A Zn atom (neighbours O at 1.91, 2.00, 2.10 and 2.11 Å; H at 1.80 Å; nearest metal In at 3.05 Å; 1.8 Å from the defect) at interstitial H (charge 0; as H on metal; nearest metals Zn at 1.7 Å, Zn at 1.8 Å, Zn at 2.5 Å, Zn at 3.1 Å and In at 3.3 Å) in amorphous In-Zn oxide (In:Zn = 1:2) was studied in r2SCAN (remark: a learned potential made the glass; the structure isn't a minimum in HSE06; the isotropic part lacks core polarization; this form is never the stable one in HSE06), where its isotropic ⁶⁷Zn hyperfine coupling equals -37.3 MHz, its principal ⁶⁷Zn hyperfine value (smallest in size) equals -28.1 MHz, its principal ⁶⁷Zn hyperfine value (middle in size) equals -33.5 MHz and its principal ⁶⁷Zn hyperfine value (largest in size) equals -50.3 MHz.

A Zn atom (neighbours O at 1.93, 1.95, 2.01 and 2.10 Å; nearest metal Zn at 2.76 Å; 5.08 Å from the defect) at an O vacancy (charge +1; the missing O was bonded to 1 Ga and 3 Zn; nearest metals Ga at 1.9 Å, Zn at 2.2 Å, Zn at 2.3 Å, Zn at 2.5 Å and Zn at 3.5 Å) in amorphous Ga-Zn oxide (Ga:Zn = 1:2) was studied in r2SCAN (remark: not checked against measurements; a learned potential made the glass; it may ionize in a larger cell; the isotropic part lacks core polarization; this form is never the stable one in HSE06), where its isotropic ⁶⁷Zn hyperfine coupling equals 26.2 MHz, its principal ⁶⁷Zn hyperfine value (smallest in size) equals 25.1 MHz, its principal ⁶⁷Zn hyperfine value (middle in size) equals 25.6 MHz and its principal ⁶⁷Zn hyperfine value (largest in size) equals 27.9 MHz.

A Zn atom (neighbours O at 1.90, 1.97, 2.04 and 2.15 Å; H at 1.72 Å; nearest metal Zn at 2.76 Å; 1.72 Å from the defect) at interstitial H (charge 0; as H on metal; nearest metals Zn at 1.7 Å, In at 2.4 Å, Zn at 3.0 Å, In at 3.2 Å and Zn at 3.2 Å) in amorphous In-Ga-Zn-O (In:Ga:Zn = 4:2:3) was studied in HSE06 on r²SCAN geometries (remark: a learned potential made the glass; the structure isn't a minimum in HSE06; the isotropic part lacks core polarization; this form is never the stable one in HSE06), where its isotropic ⁶⁷Zn hyperfine coupling equals -80.0 MHz, its principal ⁶⁷Zn hyperfine value (smallest in size) equals -61.0 MHz, its principal ⁶⁷Zn hyperfine value (middle in size) equals -79.0 MHz and its principal ⁶⁷Zn hyperfine value (largest in size) equals -100 MHz.

A Zn atom (neighbours O at 1.95, 2.00, 2.02 and 2.12 Å; nearest metal Zn at 2.80 Å; 1.88 Å from the defect) at an O vacancy (charge +1; the missing O was bonded to 1 In, 1 Ga and 2 Zn; nearest metals Ga at 1.8 Å, Zn at 1.9 Å, In at 2.5 Å, Zn at 2.8 Å and Ga at 3.6 Å) in a-InGaZnO₄ (cooling rate 3 K/ps) was studied in LAK on r²SCAN geometries (remark: not checked against measurements; a learned potential made the glass; it may ionize in a larger cell; the isotropic part lacks core polarization; this form is never the stable one in HSE06), where its isotropic ⁶⁷Zn hyperfine coupling equals 35.5 MHz, its principal ⁶⁷Zn hyperfine value (smallest in size) equals 31.0 MHz, its principal ⁶⁷Zn hyperfine value (middle in size) equals 34.3 MHz and its principal ⁶⁷Zn hyperfine value (largest in size) equals 41.0 MHz.

A Zn atom (neighbours O at 1.91, 1.94, 1.97 and 2.02 Å; nearest metal Ga at 2.97 Å; 4.32 Å from the defect) at an O vacancy (charge +1; the missing O was bonded to 2 Ga and 1 Zn; nearest metals Ga at 1.8 Å, Zn at 2.4 Å, Ga at 3.0 Å, Ga at 3.1 Å and Ga at 3.2 Å) in a-Ga-Zn-O (cation ratio Ga:Zn = 2:1) was studied in r2SCAN (remark: not checked against measurements; a learned potential made the glass; the isotropic part lacks core polarization; this form is never the stable one in HSE06), where its isotropic ⁶⁷Zn hyperfine coupling equals 8.7 MHz, its principal ⁶⁷Zn hyperfine value (smallest in size) equals 7.9 MHz, its principal ⁶⁷Zn hyperfine value (middle in size) equals 8.2 MHz and its principal ⁶⁷Zn hyperfine value (largest in size) equals 10.0 MHz.

A Zn atom (neighbours O at 1.94, 1.96 and 1.96 Å; nearest metal In at 2.77 Å; 2.12 Å from the defect) at an O vacancy (charge +1; the missing O was bonded to 2 In and 1 Zn; nearest metals In at 1.6 Å, Zn at 2.1 Å, In at 2.5 Å, In at 2.6 Å and Zn at 2.7 Å) in amorphous In-Zn oxide (In:Zn = 5:1) was studied in LAK on r²SCAN geometries (remark: not checked against measurements; a learned potential made the glass; it may ionize in a larger cell; the isotropic part lacks core polarization; this form is never the stable one in HSE06), where its isotropic ⁶⁷Zn hyperfine coupling equals 74.8 MHz, its principal ⁶⁷Zn hyperfine value (smallest in size) equals 66.1 MHz, its principal ⁶⁷Zn hyperfine value (middle in size) equals 68.6 MHz and its principal ⁶⁷Zn hyperfine value (largest in size) equals 89.8 MHz.

Within LAK on r²SCAN geometries, a Zn atom (neighbours O at 1.98, 2.02, 2.08 and 2.24 Å; nearest metal Zn at 2.96 Å; 1.9 Å from the defect) at an O vacancy (charge +1; the missing O was bonded to 3 Zn; nearest metals Zn at 1.9 Å, Zn at 1.9 Å, Zn at 2.5 Å, Zn at 3.0 Å and Zn at 3.0 Å) in amorphous In-Ga-Zn-O (In:Ga:Zn = 1:1:4) (remark: not checked against measurements; a learned potential made the glass; it may ionize in a larger cell; the isotropic part lacks core polarization; this form is never the stable one in HSE06) is found to have an isotropic ⁶⁷Zn hyperfine coupling of 158 MHz, a principal ⁶⁷Zn hyperfine value (smallest in size) of 151 MHz, a principal ⁶⁷Zn hyperfine value (middle in size) of 153 MHz and a principal ⁶⁷Zn hyperfine value (largest in size) of 171 MHz.

A Zn atom (neighbours O at 1.88, 1.90 and 2.08 Å; H at 1.76 Å; nearest metal Zn at 2.69 Å; 1.76 Å from the defect) at an O vacancy holding two H (charge +1; as two H on metals; the missing O was bonded to 4 Zn; nearest metals Zn at 1.8 Å, Zn at 2.1 Å, Zn at 2.5 Å, Zn at 2.8 Å and Ga at 3.4 Å) in amorphous In-Ga-Zn-O (In:Ga:Zn = 1:3:6) was studied in LAK on r²SCAN geometries (remark: a learned potential made the glass; the structure isn't a minimum in HSE06; the isotropic part lacks core polarization; this form is never the stable one in HSE06), where its isotropic ⁶⁷Zn hyperfine coupling equals -20.3 MHz, its principal ⁶⁷Zn hyperfine value (smallest in size) equals -12.2 MHz, its principal ⁶⁷Zn hyperfine value (middle in size) equals -20.2 MHz and its principal ⁶⁷Zn hyperfine value (largest in size) equals -28.6 MHz.

Within HSE06 on r²SCAN geometries, a Zn atom (neighbours O at 1.88, 1.95 and 2.03 Å; nearest metal Zn at 2.69 Å; 1.72 Å from the defect) with the most spin in its sphere at an O vacancy (charge +1; the missing O was bonded to 4 Zn; nearest metals Zn at 1.7 Å, Zn at 2.0 Å, Zn at 2.4 Å, Zn at 2.5 Å and Zn at 3.4 Å) in amorphous In-Zn oxide (In:Zn = 1:3) (remark: not checked against measurements; a learned potential made the glass; the isotropic part lacks core polarization; this form is never the stable one in HSE06) is found to have an isotropic ⁶⁷Zn hyperfine coupling of 236 MHz, a principal ⁶⁷Zn hyperfine value (smallest in size) of 224 MHz, a principal ⁶⁷Zn hyperfine value (middle in size) of 227 MHz and a principal ⁶⁷Zn hyperfine value (largest in size) of 257 MHz.

A Zn atom (neighbours O at 1.85, 1.93 and 1.99 Å; nearest metal Zn at 2.96 Å; 1.96 Å from the defect) at an O vacancy (charge +1; the missing O was bonded to 1 Ga and 2 Zn; nearest metals Ga at 1.7 Å, Zn at 2.0 Å, Zn at 2.1 Å, Zn at 3.0 Å and Ga at 3.5 Å) in amorphous In-Ga-Zn-O (In:Ga:Zn = 2:1:3) was studied in LAK on r²SCAN geometries (remark: not checked against measurements; a learned potential made the glass; the isotropic part lacks core polarization; this form is never the stable one in HSE06), where its isotropic ⁶⁷Zn hyperfine coupling equals 29.5 MHz, its principal ⁶⁷Zn hyperfine value (smallest in size) equals 24.2 MHz, its principal ⁶⁷Zn hyperfine value (middle in size) equals 26.7 MHz and its principal ⁶⁷Zn hyperfine value (largest in size) equals 37.6 MHz.

A Zn atom (neighbours O at 1.95, 1.99, 2.06 and 2.12 Å; nearest metal Zn at 2.86 Å; 2.29 Å from the defect) at interstitial H (charge 0; as H on metal; nearest metals Zn at 1.7 Å, Zn at 2.3 Å, In at 2.7 Å, Ga at 2.7 Å and Zn at 3.0 Å) in amorphous In-Ga-Zn-O (In:Ga:Zn = 1:1:2) was studied in LAK on r²SCAN geometries (remark: a learned potential made the glass; the isotropic part lacks core polarization; this form is never the stable one in HSE06), where its isotropic ⁶⁷Zn hyperfine coupling equals -17.9 MHz, its principal ⁶⁷Zn hyperfine value (smallest in size) equals -16.6 MHz, its principal ⁶⁷Zn hyperfine value (middle in size) equals -18.3 MHz and its principal ⁶⁷Zn hyperfine value (largest in size) equals -18.8 MHz.

A Zn atom (neighbours O at 1.94, 2.01 and 2.35 Å; nearest metal Zn at 2.74 Å; 2.86 Å from the defect) with the most spin in its sphere at an O vacancy holding one H (charge 0; as H on metal; the missing O was bonded to 1 Ga and 3 Zn; nearest metals Ga at 1.9 Å, Zn at 2.4 Å, Zn at 2.6 Å, Ga at 2.8 Å and Zn at 2.9 Å) in a-Ga-Zn-O (cation ratio Ga:Zn = 1:1) was studied in r2SCAN (remark: not checked against measurements; a learned potential made the glass; the isotropic part lacks core polarization; this form is never the stable one in HSE06), where its isotropic ⁶⁷Zn hyperfine coupling equals 340 MHz, its principal ⁶⁷Zn hyperfine value (smallest in size) equals 329 MHz, its principal ⁶⁷Zn hyperfine value (middle in size) equals 333 MHz and its principal ⁶⁷Zn hyperfine value (largest in size) equals 357 MHz.

A Zn atom (neighbours O at 1.94, 1.97, 2.01 and 2.08 Å; nearest metal Zn at 2.86 Å; 4.21 Å from the defect) at interstitial H (charge 0; as H on metal; nearest metals Zn at 1.7 Å, Zn at 1.8 Å, Zn at 3.0 Å, Zn at 3.2 Å and Zn at 3.3 Å) in amorphous Ga-Zn oxide (Ga:Zn = 1:5) was studied in r2SCAN (remark: a learned potential made the glass; the isotropic part lacks core polarization; this form is never the stable one in HSE06), where its isotropic ⁶⁷Zn hyperfine coupling equals -9.5 MHz, its principal ⁶⁷Zn hyperfine value (smallest in size) equals -7.8 MHz, its principal ⁶⁷Zn hyperfine value (middle in size) equals -9.7 MHz and its principal ⁶⁷Zn hyperfine value (largest in size) equals -11.0 MHz.

A Zn atom (neighbours O at 1.93, 1.99, 1.99, 2.12 and 2.45 Å; nearest metal Zn at 2.86 Å; 5.49 Å from the defect) at an O vacancy holding one H (charge 0; as H on metal; the missing O was bonded to 1 In and 3 Ga; nearest metals Ga at 1.7 Å, In at 2.2 Å, Ga at 2.3 Å, Ga at 2.4 Å and Ga at 3.0 Å) in amorphous In-Ga-Zn-O (In:Ga:Zn = 1:3:2) was studied in r2SCAN (remark: not checked against measurements; a learned potential made the glass; the isotropic part lacks core polarization; this form is never the stable one in HSE06), where its isotropic ⁶⁷Zn hyperfine coupling equals 7.5 MHz, its principal ⁶⁷Zn hyperfine value (smallest in size) equals 6.9 MHz, its principal ⁶⁷Zn hyperfine value (middle in size) equals 7.0 MHz and its principal ⁶⁷Zn hyperfine value (largest in size) equals 8.5 MHz.

Within LAK on r²SCAN geometries, a Zn atom (neighbours O at 1.91, 1.99, 2.04 and 2.18 Å; H at 1.73 Å; nearest metal Zn at 2.84 Å; 1.73 Å from the defect) at interstitial H (charge 0; as H on metal; nearest metals Zn at 1.7 Å, Zn at 1.8 Å, Zn at 2.9 Å, Zn at 3.2 Å and Zn at 3.2 Å) in a-In-Zn-O (cation ratio In:Zn = 1:5) (remark: a learned potential made the glass; the isotropic part lacks core polarization; this form is never the stable one in HSE06) is found to have an isotropic ⁶⁷Zn hyperfine coupling of -22.6 MHz, a principal ⁶⁷Zn hyperfine value (smallest in size) of -6.0 MHz, a principal ⁶⁷Zn hyperfine value (middle in size) of -24.7 MHz and a principal ⁶⁷Zn hyperfine value (largest in size) of -37.0 MHz.

Within LAK on r²SCAN geometries, a Zn atom (neighbours O at 1.95, 1.95, 2.13 and 2.28 Å; nearest metal Zn at 2.93 Å; 2.0 Å from the defect) at an O vacancy (charge +1; the missing O was bonded to 1 In, 1 Ga and 1 Zn; nearest metals In at 1.9 Å, Zn at 2.0 Å, Ga at 2.7 Å, Zn at 3.4 Å and Ga at 3.5 Å) in amorphous In-Ga-Zn-O (In:Ga:Zn = 1:2:1) (remark: not checked against measurements; a learned potential made the glass; it may ionize in a larger cell; the isotropic part lacks core polarization; this form is never the stable one in HSE06) is found to have an isotropic ⁶⁷Zn hyperfine coupling of 141 MHz, a principal ⁶⁷Zn hyperfine value (smallest in size) of 136 MHz, a principal ⁶⁷Zn hyperfine value (middle in size) of 137 MHz and a principal ⁶⁷Zn hyperfine value (largest in size) of 152 MHz.